Task: estimate the r2SCAN+rVV10//rev-vdW-DF2 result for *Mo(CH<sub>3</sub>)Cl<sub>2</sub> → *Mo(CH<sub>3</sub>)Cl + *Cl over Mo(110) (remark: the same calculation in rev-vdW-DF2 missed its lab check).
Answer: E<sub>a</sub> from the adsorbed reactant 0.14 eV

Task: estimate the r2SCAN+rVV10//rev-vdW-DF2 result for the reaction cyclo[CCCHCHCH]* → CCHCHCHC* on Si-terminated C49-TiSi2(021) (axes a < c < b) (remark: the same calculation in rev-vdW-DF2 missed its lab check; a much lower path may exist).
Answer: E<sub>a</sub> from the adsorbed reactant 1.60 eV

Q: What does r2SCAN+rVV10//rev-vdW-DF2 give for *RuH(PF<sub>2</sub>)<sub>2</sub>(PF<sub>3</sub>) → *Ru(PF<sub>2</sub>)<sub>2</sub>(PF<sub>3</sub>) + *H over Ru(0001) (remark: the same calculation in rev-vdW-DF2 missed its lab check)?
A: The E<sub>a</sub> from the adsorbed reactant is 0.21 eV.

Q: What does optB88-vdW//rev-vdW-DF2 give for Al(CH<sub>3</sub>CH(CH<sub>2</sub>)CH<sub>3</sub>)Cl* → AlCl* + CH<sub>3</sub>CH(CH<sub>2</sub>)CH<sub>3</sub>* on the Al/Ni-terminated NiAl(110) surface (remark: the same calculation in rev-vdW-DF2 missed its lab check)?
A: The E<sub>a</sub> from the adsorbed reactant is 0.75 eV.